Calculated properties

compound  system  functional  remark  result
amorphous InGaZnO₄ with a low mass density of 5.53 g cm⁻³  Zn atom (bonded to 4 O; 3.35 Å from the defect) at an O vacancy holding two H (charge +2; as one H on metal and a hydroxyl; the missing O was bonded to 4 In; nearest metals In at 2.3 Å, In at 2.3 Å, In at 2.3 Å, In at 2.6 Å and Ga at 3.6 Å)  LAK on r2SCAN geometries  such values missed their lab check; a learned potential made the glass  quadrupole coupling C_Q of ⁶⁷Zn 24.7 MHz
non-crystalline In–Ga–Zn oxide with [In]:[Ga]:[Zn] = 1:1:4  Zn atom (bonded to 4 O; 3.82 Å from the defect) at an O vacancy holding two H (charge 0; as two H on metals; the missing O was bonded to 4 Zn; nearest metals Zn at 1.9 Å, Zn at 2.0 Å, Zn at 2.1 Å, Zn at 2.1 Å and Zn at 3.7 Å)  r2SCAN  such values missed their lab check; a learned potential made the glass; includes a lasting rearrangement of the glass  quadrupole coupling C_Q of ⁶⁷Zn 25.7 MHz; field-gradient asymmetry η 0.35
non-crystalline In–Ga–Zn oxide with [In]:[Ga]:[Zn] = 1:3:6  Zn atom (bonded to 4 O; 2.05 Å from the defect) at an O vacancy holding one H (charge -1; as H on metal; the missing O was bonded to 2 Ga and 2 Zn; nearest metals Ga at 1.3 Å, Zn at 1.8 Å, Zn at 2.0 Å, Zn at 3.1 Å and Ga at 3.6 Å)  r2SCAN  such values missed their lab check; a learned potential made the glass; metals trap two of the electrons, and in HSE06 such forms are almost never as stable as charge +1; includes a lasting rearrangement of the glass; the sign means little, as η is near 1  quadrupole coupling C_Q of ⁶⁷Zn 19.5 MHz; field-gradient asymmetry η 0.93
non-crystalline In–Ga–Zn oxide with [In]:[Ga]:[Zn] = 1:2:1  Zn atom (with a share of the trapped electrons; neighbours O at 1.94, 1.96 and 2.12 Å; nearest metal In at 2.57 Å; 2.65 Å from the defect) at interstitial H (charge -1; as a hydroxyl; nearest metals Ga at 2.5 Å, Ga at 2.6 Å, Zn at 2.6 Å, In at 2.8 Å and Ga at 2.8 Å)  r2SCAN  such values missed their lab check; a learned potential made the glass; it may ionize in a larger cell; metals trap two of the electrons, and in HSE06 such forms are almost never as stable as charge +1; the sign means little, as η is near 1  quadrupole coupling C_Q of ⁶⁷Zn -14.7 MHz; field-gradient asymmetry η 0.76
amorphous In-Ga-Zn oxide (In:Ga:Zn = 1:3:2)  Zn atom (bonded to 5 O at 1.88 to 2.13 Å), defect-free, quenched sample 4  r2SCAN  such values missed their lab check; a learned potential made the glass  quadrupole coupling C_Q of ⁶⁷Zn -16.5 MHz; field-gradient asymmetry η 0.55
amorphous Ga-Zn-O with Ga:Zn = 1:2  Zn atom (bonded to 4 O at 1.88 to 2.01 Å), defect-free, quenched sample 1  LAK on r2SCAN geometries  such values missed their lab check; a learned potential made the glass  quadrupole coupling C_Q of ⁶⁷Zn -21.5 MHz
amorphous In-Zn-O with In:Zn = 1:3  Zn atom (bonded to 4 O; 2.43 Å from the defect) at an O vacancy holding two H (charge +2; as one H on metal and a hydroxyl; the missing O was bonded to 3 In and 1 Zn; nearest metals Zn at 2.1 Å, In at 2.1 Å, In at 2.2 Å, In at 2.7 Å and Zn at 2.8 Å)  LAK on r2SCAN geometries  such values missed their lab check; a learned potential made the glass  quadrupole coupling C_Q of ⁶⁷Zn 31.9 MHz
amorphous In-Zn oxide (In:Zn = 1:1)  Zn atom (bonded to 4 O at 1.89 to 1.98 Å), defect-free, quenched sample 2  LAK on r2SCAN geometries  such values missed their lab check; a learned potential made the glass  quadrupole coupling C_Q of ⁶⁷Zn -15.7 MHz